Computed values

Sr₄Ag (I4/m)
functional: DFT-r2SCAN
mean atomic volume: 45.0 Å3/atom

TiNb₂Ni₃Cu₃Al₃ (Imm2)
functional: DFT-HSE06
mean atomic volume: 13.3 Å3/atom

Al₂Si₂O₇ (C2/m)
functional: rigid-ion Morse (force field)
remark: doubtful: it relaxed to a cell whose proportions differ from the given one's by over 8%
mean atomic volume: 10.0 Å3/atom

SiBiTe₃ (R3̄)
functional: PET-OMAD-S+D3(BJ) (machine-learned potential)
mean atomic volume: 29.5 Å3/atom